- the gas-phase oxidative addition Ir(acac)(cod) + Si2H6 → Ir(SiH3)2(acac)(cod), acac: acetylacetonate, cod: 1,5-cyclooctadiene: ωB97X-D3(BJ) entropy of reaction at 298 K and 1 bar -176.1 J/(mol K), vibrational zero-point term in Δ_rH 10.7 kJ/mol
- the gas-phase oxidative addition Rh(hfac)(CO)2 + H2 → RhH2(hfac)(CO)2, hfac: hexafluoroacetylacetonate: ωB97X-D3(BJ) entropy of reaction at 298 K and 1 bar -102.2 J/(mol K), vibrational zero-point term in Δ_rH 17.0 kJ/mol
- gas-phase reaction Si(OCH3)3(CH2CH2CH3) + SiH3NHSiH3 → Si(OCH3)2(N(SiH3)2)(CH2CH2CH3) + CH3OH, second reactant: a molecular model of an imide bridge; surface modeled: silicon nitride: ωB97X-D3(BJ) entropy of reaction at 298 K and 1 bar -29.0 J/(mol K), vibrational zero-point term in Δ_rH 1.1 kJ/mol
- vapor-phase ligand metathesis of InF₃ with SiH₂Cl₂ giving InClF₂ and SiH₂ClF: ωB97X-D3(BJ) entropy of reaction at 298 K and 1 bar 12.0 J/(mol K), vibrational zero-point term in Δ_rH 1.5 kJ/mol
- vapor-phase ligand metathesis of WF₆ with SiH₂Cl₂ giving WClF₅ and SiH₂ClF: ωB97X-D3(BJ) entropy of reaction at 298 K and 1 bar 19.2 J/(mol K), vibrational zero-point term in Δ_rH 0.2 kJ/mol
- gas-phase oxidative addition Ru(PhEt) + SiH2Cl2 → RuH(SiHCl2)(PhEt), PhEt: ethylbenzene: ωB97X-D3(BJ) (ωB97X-V for some structures) entropy of reaction at 298 K and 1 bar -194.5 J/(mol K), vibrational zero-point term in Δ_rH 8.8 kJ/mol
- the gas-phase protolysis Ir(MeCp)(chd) + HI → Ir(chd)I + MeCpH, MeCpH: 1-methylcyclopentadiene, chd: 1,3-cyclohexadiene: ωB97X-D3(BJ) entropy of reaction at 298 K and 1 bar 50.3 J/(mol K), vibrational zero-point term in Δ_rH 9.7 kJ/mol
- gas-phase reaction CoCp2 + Si(NH2)4 → Co(NHSi(NH2)3)Cp + CpH, second reactant: a molecular model of an amino group; surface modeled: silicon nitride: ωB97X-D3(BJ) (remark: the new group bends back onto the metal, which a surface may not allow; a ground state's spin is unsure) entropy of reaction at 298 K and 1 bar 43.4 J/(mol K), vibrational zero-point term in Δ_rH -2.7 kJ/mol
- the gas-phase abstraction HfCl4 + CH3 → HfCl3 + CH3Cl: ωB97X-D3(BJ) entropy of reaction at 298 K and 1 bar 18.0 J/(mol K), vibrational zero-point term in Δ_rH 17.6 kJ/mol
- gas-phase addition reaction of MoO₂F₂ with HCHO giving Mo(HCOO)(OH)F₂: ωB97X-D3(BJ) entropy of reaction at 298 K and 1 bar -134.5 J/(mol K), vibrational zero-point term in Δ_rH 9.9 kJ/mol
- vapor-phase ligand metathesis of ScCl₃ with SiH₂Cl₂ giving ScHCl₂ and SiHCl₃: ωB97X-D3(BJ) entropy of reaction at 298 K and 1 bar 6.4 J/(mol K), vibrational zero-point term in Δ_rH -6.9 kJ/mol
- gas-phase oxidative addition of H₂ to Ir(acac) to form IrH₂(acac), acac: acetylacetonate: ωB97X-D3(BJ) entropy of reaction at 298 K and 1 bar -107.1 J/(mol K), vibrational zero-point term in Δ_rH 15.9 kJ/mol
- gas-phase reaction MoO2Br2 + Si(OH)(CH3)(OSiH3)2 → MoO2(OSi(CH3)(OSiH3)2)Br + HBr, second reactant: a molecular model of a silanol beside a methyl; surface modeled: a low-k organosilicate: ωB97X-D3(BJ) entropy of reaction at 298 K and 1 bar -55.8 J/(mol K), vibrational zero-point term in Δ_rH -8.0 kJ/mol
- gas-phase oxidative addition of CH₃OH to Rh(acac) to form RhH(CH₃O)(acac), acac: acetylacetonate: ωB97X-D3(BJ) (remark: a ground state's spin is unsure) entropy of reaction at 298 K and 1 bar -190.1 J/(mol K), vibrational zero-point term in Δ_rH -3.4 kJ/mol
- gas-phase ligand exchange Cu(Me-amd) + AlCl3 → CuCl + Al(Me-amd)Cl2, Me-amd: N,N'-dimethylacetamidinate: ωB97X-D3(BJ) entropy of reaction at 298 K and 1 bar -12.8 J/(mol K), vibrational zero-point term in Δ_rH 3.6 kJ/mol
- gas-phase reaction HfCp2Cl2 + cyclo[NHSiH2NHSiH2] → Hf(cyclo[NSiH2NHSiH2])Cp2Cl + HCl, second reactant: a molecular model of a silazane ring of two Si; surface modeled: silicon nitride: ωB97X-D3(BJ) (remark: a structure keeps a stray imaginary mode) entropy of reaction at 298 K and 1 bar -31.8 J/(mol K), vibrational zero-point term in Δ_rH -9.5 kJ/mol